DFT results

## SrO (space group P63/mmc), -1% biaxial strain in the (11-20) plane
HSE06 hybrid DFT results
strain normal to the (11-20) plane: 0.651 %

## VWZn (space group P3m1), -1% biaxial strain in the (11-20) plane
r2SCAN meta-GGA results
strain normal to the (11-20) plane: 0.771 %

## PbZnY (space group P63/mmc), -1.5% biaxial strain in the (11-20) plane
r2SCAN meta-GGA results
strain normal to the (11-20) plane: 1.000 %

## Hf3Zr3PtSb2 (space group P-62m), +0.5% biaxial strain in the (11-20) plane
r2SCAN meta-GGA results
strain normal to the (11-20) plane: -0.392 %

## V2MnBaK2O8 (space group P-3m1), -2% biaxial strain in the (11-20) plane
r2SCAN meta-GGA results
strain normal to the (11-20) plane: 1.442 %

## NiAs-type AlP, -0.75% biaxial strain in the (11-20) plane
r2SCAN meta-GGA results
strain normal to the (11-20) plane: 0.514 %

## Cd2SeTe (space group P3m1), +2% biaxial strain in the (11-20) plane
HSE06 hybrid DFT results
strain normal to the (11-20) plane: -1.875 %

## Hf4AlC3 (space group P63/mmc), +0.5% biaxial strain in the (11-20) plane
r2SCAN meta-GGA results
strain normal to the (11-20) plane: -0.216 %

## SnCu3 (space group P63/mmc), +2.4% biaxial strain in the (11-20) plane
r2SCAN meta-GGA results
strain normal to the (11-20) plane: -2.885 %

## NiPt2Zr3Ge3 (space group P3m1), -1% biaxial strain in the (11-20) plane
HSE06 hybrid DFT results
strain normal to the (11-20) plane: 0.800 %

## CdPb5Se3Te3 (space group P3m1), -1.5% biaxial strain in the (11-20) plane
HSE06 hybrid DFT results
strain normal to the (11-20) plane: 1.804 %

## AuPd (space group R-3m), -1.5% biaxial strain in the (11-20) plane
r2SCAN meta-GGA results
strain normal to the (11-20) plane: 1.946 %

## IrO3 (space group R-3c), -2% biaxial strain in the (11-20) plane
r2SCAN meta-GGA results
strain normal to the (11-20) plane: 0.919 %

## Eu3HgSTe3 (space group R3m), +2% biaxial strain in the (11-20) plane
DFT (PBEsol) results
strain normal to the (11-20) plane: -1.794 %

## α-Ti (space group P63/mmc), +0.5% biaxial strain in the (11-20) plane
r2SCAN meta-GGA results
strain normal to the (11-20) plane: -0.424 %

## NiAs-type PtSn (space group P63/mmc), +1.5% biaxial strain in the (11-20) plane
r2SCAN meta-GGA results
strain normal to the (11-20) plane: -1.794 %

## SnGe2SeTe2 (space group P-3m1), +1% biaxial strain in the (11-20) plane
r2SCAN meta-GGA results
strain normal to the (11-20) plane: -0.583 %

## TiRbBr3 (space group P63/mmc), -2.4% biaxial strain in the (11-20) plane
DFT (PBEsol) results
strain normal to the (11-20) plane: 2.205 %